Calculated properties

Task: estimate the DFT-LDA result for monoclinic Si4CSn2Ge [Cm, #8].
Answer: V/N 19.9 Å^3/atom

Q: What does GGA-PBEsol give for orthorhombic tungsten palladium silicide (WPdSi) [Pnma, #62]?
A: The density of states N(E) averaged over approximately E_F ± 0.4 eV is 0.604 states/eV per atom.

Task: estimate the GGA-PBEsol result for a (11-20)-oriented surface of trigonal MgCd2SSe2 [P3m1, #156] (film 7.8 angstroms in thickness).
Answer: ionization potential (IP) 5.70 eV

Q: What does DFT-LDA give for triclinic ZrSe2Br2 [P-1, #2] (remark: doubtful: it includes the strain energy of another functional's geometry)?
A: The formation energy from the elements is -1.30 eV per atom.